Calculated properties

Within PBEsol, Si: silicon with 1 B, 1 P and 1 H added, and 1 Si removed, in charge state +1, structure 27e7d8 is found to have an energy from the start of -0.77 eV.